DFT results

Within PBEsol with the coupling to phonons, hafnium zirconium nitride (HfZrN2) in #166 is found to have an electronic heat capacity coefficient γel of 4.94 mJ/(mol K²).
Within PBEsol with the coupling to phonons, niobium copper silicide (NbCuSi) in #129 is found to have an electronic heat capacity coefficient γel of 1.31 mJ/(mol K²).